r2SCAN ΔSCF on r2SCAN+rVV10 geometries gives an S atom (in a molecule with no bond to the surface; bonded to 2 C) of intact adsorbed thiophene on amorphous Al<sub>2</sub>O<sub>3</sub> surface at a coverage of 7.2 OH per nm² (coverage 0.90 per nm²) (remark: its lab check passed, but had no case like this; one small patch, and a learned potential made the glass; the surface is metastable, as it has a lower form; a bond of the surface opens) a S 2p3/2 BE (vs. E<sub>vac</sub> of the adsorbate-free surface, one-point calibration to experiment) of 169.14 eV. r2SCAN+rVV10//rev-vdW-DF2 gives the reaction cyclo[CH2CH2CH2CHCHCH]* → chd* + H* on Si-terminated tetragonal MoSi2(112) (chd: 1,3-cyclohexadiene) (remark: the same calculation in rev-vdW-DF2 missed its lab check; the barrier may be too low, as DFT didn't follow the whole path) an activation energy (E<sub>a</sub>) relative to the adsorbed reactant state of 0.97 eV. LAK predicts that interstitial hydrogen in an orthorhombic-phase Hf<sub>0.5</sub>Zr<sub>0.5</sub>O<sub>2</sub> stack with (001)-oriented tungsten top and bottom electrodes (3.0 Å inside the electrode from interface 1, 7.5×10¹³ per cm²) (remark: one site in one model) has a net Bader charge of the H atom of -0.66 e. LAK on r2SCAN geometries gives an O atom (bonded to 2 Ga and 1 Zn; 2.85 Å from the defect) at interstitial H (charge -1; as a hydroxyl; nearest metals Zn at 2.4 Å, Zn at 2.6 Å, Zn at 2.6 Å, Ga at 2.7 Å and In at 2.7 Å) in amorphous oxide with a metal composition of In:Ga:Zn = 1:1:4 (remark: such values missed their lab check; a learned potential made the glass; the structure isn't a minimum in HSE06; it may ionize in a larger cell; metals trap two of the electrons, and in HSE06 such forms are almost never as stable as charge +1) a C_Q (e²qQ/h) of ¹⁷O of 4.13 MHz. harmonic transition-state theory on r2SCAN+rVV10//rev-vdW-DF2 gives the CoSi(100) surface reaction SiH<sub>2</sub>N(C(CH<sub>3</sub>)(NCH(CH<sub>3</sub>)<sub>2</sub>))(CH(CH<sub>3</sub>)<sub>2</sub>) → iPr-amd + SiH<sub>2</sub> (Co/Si termination, all species adsorbed) (iPr-amd: N,N'-diisopropylacetamidinate) (remark: the same calculation in rev-vdW-DF2 missed its lab check on barriers; the slab's lower magnetic state isn't used) a log10(k<sub>f</sub>/s⁻¹) at 200 °C of 11.8, a log10(k<sub>f</sub>/s⁻¹) at 300 °C of 11.8, a log10(k<sub>f</sub>/s⁻¹) at 400 °C of 11.9 and a log₁₀(k_−1/s⁻¹), reverse step, per site with θ = 1 for each reacting adsorbate, T = 300 °C of 7.0. r²SCAN gives Cu migration by the interstitial mechanism in MoP (P-6m2) (remark: not checked against measurements) a diffusion barrier along [001] of 2.07 eV, a migration energy for three-dimensional diffusion of 2.71 eV and an E<sub>sol</sub> of Cu at the highest saddle point (μ_Cu = E<sub>bulk</sub>) of 5.31 eV. a collision-limit estimate on PBE0-D3(BJ) predicts that the gas-phase reaction CuCp(PF3) → CuCp + PF3 (remark: not checked against measurements) has a log10(k∞,max/s⁻¹) at 200 °C of -1.9, a log10(k∞,max/s⁻¹) at 300 °C of 1.8 and a log10(k∞,max/s⁻¹) at 400 °C of 4.4. r2SCAN with semicore states predicts that an O atom (bonded to 4 In at 2.08 to 2.28 Å) in indium zinc oxide (amorphous, 2 In per 1 Zn) (defect-free, quenched sample 2) (remark: such values missed their lab check; a learned potential made the glass) has a C_Q (e²qQ/h) of ¹⁷O of 3.07 MHz. harmonic transition-state theory on RPBE//rev-vdW-DF2 predicts that the TaN(10-11) surface reaction Ta(NH<sub>2</sub>)I<sub>3</sub>* → Ta(NH<sub>2</sub>)I<sub>2</sub>* + I* (ε phase, N-terminated slab) (remark: further bonds break past the saddle) has a log10(k<sub>f</sub>/s⁻¹) at 200 °C of 12.2, a log10(k<sub>f</sub>/s⁻¹) at 300 °C of 12.2, a log10(k<sub>f</sub>/s⁻¹) at 400 °C of 12.2 and a log₁₀(k_−1/s⁻¹), reverse step, per site with θ = 1 for each reacting adsorbate, T = 300 °C of 5.1. r²SCAN gives a Zn atom (bonded to 4 O; 2.88 Å from the defect) at an O vacancy holding one H (charge +1; as H on metal; the missing O was bonded to 2 In, 1 Ga and 1 Zn; nearest metals Ga at 1.6 Å, Zn at 2.0 Å, In at 2.2 Å, In at 2.6 Å and Zn at 3.3 Å) in InGaZnO<sub>4</sub> (amorphous, quench rate = 3 K/ps) (remark: not checked against measurements; a learned potential made the glass; without the cell's charged background, about 0.2 eV higher per unit of positive charge; with the core hole its sign may differ) an initial-state Zn 1s core-level shift (CLS) from the mean Zn binding energy in the defect-free film of -0.01 eV and an initial-state zinc 1s core-electron binding energy minus that of the same atom without the defect of 0.17 eV. transition-state theory on optB88-vdW//r2SCAN+rVV10 predicts that the reaction [C2H2N3]* + Ru(tmm)(CO)3 → [C2H2N3]Ru(tmm)(CO)2* + CO (Ru(tmm)(CO)3 = tricarbonyl(trimethylenemethane)ruthenium) at a full inhibitor layer of 1,2,4-triazole (bound by triazole + OH* → C2H2N3* + H2O; 3.4 per nm²) on a-SiO<sub>2</sub> with a surface OH coverage of 4.1 per nm² (1.45 nm² cell, gas at 10 Pa) (remark: not checked against measurements; an unconfirmed saddle; one patch of a glass that a learned potential made; the slab has a lower form; with estimated vibrations) has a log10(net TOF / s⁻¹) at 150 °C, without competing reactions of -14.6, a log10(net TOF / s⁻¹) at 250 °C, without competing reactions of -12.1 and a log10(net TOF / s⁻¹) at 350 °C, without competing reactions of -10.4. HSE06 ΔSCF on r2SCAN+rVV10 geometries gives a Cl atom (no bond to the surface; accepting 2 H bonds from O) of reacted SiMe3Cl (split into C3H9Si (on O) and Cl (with no bond to the surface)) on Ge(100)-(2×1) with every dimer capped by one OH and one H, the OH groups aligned on one side of the row (coverage 0.78 per nm²) (remark: its lab check passed, but had no case like this; other products may be lower) a Cl 2p3/2 BE (vs. E<sub>vac</sub> of the adsorbate-free surface, one-point calibration to experiment) of 202.25 eV.